Simulation summary

r²SCAN run on G-phase V6Ni16Si7 finished: magnetic moment per atom = 0.1 μB per atom
r²SCAN run on Lu2Ru2Sn (C2/c) finished: magnetic moment per atom = 0.0 μB per atom
r²SCAN run on Ti2OsPd2 (I4/mmm, No. 139) finished: magnetic moment per atom = 0.0 μB per atom
r2SCAN+rVV10 run on NiMnF8 (Imm2, No. 44) finished: magnetic moment per atom = 0.0 μB per atom
r2SCANh run on Hf12N15H (R3, No. 146) finished: magnetic moment per atom = 0.0 μB per atom
r2SCAN+D4 run on Lu2YC (P-3m1, No. 164) (remark: the magnetic order is undecided) finished: magnetic moment per atom = 0.1 μB per atom
r2SCAN+rVV10 run on Ca3OBr6 (P-3) finished: magnetic moment per atom = 0.0 μB per atom
r²SCAN run on Ti3ReNiCu3 (P4mm, No. 99) finished: magnetic moment per atom = 0.0 μB per atom